{"formula": "YRuGa", "sg": "P-62m", "xc": "r2SCAN+SOC", "density of states within about 0.2 eV of the Fermi level [states/eV per atom]": 0.717}
{"formula": "BaRh2Sn", "sg": "R-3m", "case": "[0001] axis strained uniaxially by +0.75%", "xc": "GGA-PBEsol", "density of states within about 0.2 eV of the Fermi level [states/eV per atom]": 0.707, "mean Fermi velocity [10⁵ m/s]": 4.345, "energy relative to the unstrained cell [meV/atom]": 0.335, "uniaxial stress, positive in tension [GPa]": 0.601}
{"formula": "Ru3InSi2", "sg": "P4/mmm", "xc": "optB88-vdW", "density of states within about 0.2 eV of the Fermi level [states/eV per atom]": 0.508}
{"formula": "Cu5Si", "sg": "R32", "case": "lattice fixed to that of Cu5Ge", "xc": "GGA-PBEsol", "density of states within about 0.2 eV of the Fermi level [states/eV per atom]": 0.293}
{"formula": "AgIn2", "sg": "P4/nmm", "xc": "GGA-PBEsol", "density of states within about 0.2 eV of the Fermi level [states/eV per atom]": 0.346, "Drude plasma energy (mean over directions) [eV]": 7.591, "Drude plasma energy (in the basal plane) [eV]": 8.026, "Drude plasma energy (along c) [eV]": 6.638, "resistivity times mean free path, ρλ (mean over directions) [10⁻¹⁶ Ω m²]": 11.14, "resistivity times mean free path, ρλ (in the basal plane) [10⁻¹⁶ Ω m²]": 10.04}
{"formula": "Lu2RuP", "sg": "Amm2", "case": "lattice fixed to that of La2RuP", "xc": "HSEsol", "density of states within about 0.2 eV of the Fermi level [states/eV per atom]": 0.492, "mean Fermi velocity [10⁵ m/s]": 3.907}
{"formula": "Mg4PtZnGe2", "sg": "P-6m2", "xc": "optB86b-vdW", "density of states within about 0.2 eV of the Fermi level [states/eV per atom]": 0.397}
{"formula": "SrNi2Si2", "sg": "I4/mmm", "case": "-3.6% biaxial strain in the (001) plane, other dimensions held", "xc": "LDA (VWN)", "density of states within about 0.2 eV of the Fermi level [states/eV per atom]": 0.587}
{"formula": "NbTiN", "sg": "P31m", "case": "lattice fixed to that of NbVN", "xc": "GGA-PBEsol", "density of states within about 0.2 eV of the Fermi level [states/eV per atom]": 0.446}
{"formula": "Hf4NiAl", "sg": "I422", "xc": "AM05", "density of states within about 0.2 eV of the Fermi level [states/eV per atom]": 1.127}
{"formula": "RhPt", "sg": "P4/mmm", "xc": "rSCAN", "density of states within about 0.2 eV of the Fermi level [states/eV per atom]": 1.726}
{"formula": "TiSnSe4", "sg": "C2/m", "case": "+1.2% biaxial strain in the (100) plane", "xc": "OFR2", "density of states within about 0.2 eV of the Fermi level [states/eV per atom]": 0.355}